r2SCAN ΔSCF on r2SCAN+rVV10 geometries predicts that a surface Rh atom (bonded to 9 Rh, and to N of the adsorbate; 0.1 Å above the adsorbate-free surface's top heavy atom; one of 2 alike) beside the adsorbed product of the step SiMe3(NMe2) → SiMe3* + NMe2* on bare Rh(111) surface (adsorbed at an areal density of 1.01/nm²) (remark: its lab check passed, but had no case like this; the product may have lower forms) has a Rh 3d5/2 binding energy (referenced to the Fermi level, calibrated to one measured line) of 307.16 eV, a ΔBE(Rh 3d5/2) vs. the substrate peak of -0.06 eV, a Rh 3d5/2 initial-state shift vs. the substrate line of -0.23 eV and a final-state (screening) contribution to the Rh 3d5/2 binding energy shift from the substrate line of 0.17 eV.